Simulation summary

SrPdTe (I4₁md) by DFT (PBEsol) → lowest zone-center optical phonon frequency (negative if imaginary) 45.55 cm⁻¹
CsH₂I (Pmmn) by r2SCAN meta-GGA → ΔHf -0.93 eV atom⁻¹
La5Ir2 (C2/c), (001) surface, 7.3 Å film by DFT (PBEsol) → surface energy σ 1.00 J/m²
ordered CdSe₀.₅Te₀.₅ (Pmc2₁) by HSE06 hybrid DFT → calculated maximum gap around the Fermi energy 1.394 eV, calculated highest occupied to lowest unoccupied eigenvalue gap 1.394 eV